1. tetragonal Al₅Ni₄Ti (space group P4/mmm), -2% biaxial strain in the (001) plane: TPSS density of states N(E) averaged over approximately E_F ± 0.2 eV 0.508 states/eV per atom, E(ε) − E(0) 6.794 meV atom⁻¹, mean biaxial stress (tension positive) -3.571 GPa
2. hexagonal Ge₃Pd₂ (space group P6₃/mmc): rMS-RPBEl density of states N(E) averaged over approximately E_F ± 0.2 eV 0.332 states/eV per atom
3. Mo2IrO6 (space group P-3m1), at 7.5 GPa: PBEsol (remark: not the ground state) density of states N(E) averaged over approximately E_F ± 0.2 eV 0.357 states/eV per atom, spin polarization P close to the Fermi level -49.17 %, highest spin moment of any atom 1.256 μ_B
4. monoclinic Ga₅MgPt₄ (space group Cm): r2SCAN density of states N(E) averaged over approximately E_F ± 0.2 eV 0.242 states/eV per atom
5. Cr3Co (space group Pm-3n): MS-PBEl density of states N(E) averaged over approximately E_F ± 0.2 eV 1.018 states/eV per atom, spin polarization P close to the Fermi level -3.98 %, highest spin moment of any atom 1.209 μ_B
6. hexagonal Se₂Ti (space group P6₃mc): LDA density of states N(E) averaged over approximately E_F ± 0.2 eV 0.359 states/eV per atom
7. Ta4RuAu (space group P4/mmm): LDA density of states N(E) averaged over approximately E_F ± 0.2 eV 1.018 states/eV per atom
8. Ta3B4 (space group Immm): rev-vdW-DF2 density of states N(E) averaged over approximately E_F ± 0.2 eV 0.267 states/eV per atom
9. hexagonal InPd₃Sn₂ (space group P6̄m2), at 4 GPa: HSE06 density of states N(E) averaged over approximately E_F ± 0.2 eV 0.293 states/eV per atom
10. orthorhombic CuPt₅ (space group Cmmm): r2SCAN density of states N(E) averaged over approximately E_F ± 0.2 eV 0.957 states/eV per atom
11. Ba3SrMg4 (space group P4/mmm), +3% uniaxial strain along [001]: r²SCAN-L density of states N(E) averaged over approximately E_F ± 0.2 eV 0.920 states/eV per atom
12. rhombohedral Ge₃Ta₅Ti (space group R3), +1.6% biaxial strain in the (0001) plane, other dimensions held: SG4 density of states N(E) averaged over approximately E_F ± 0.2 eV 0.481 states/eV per atom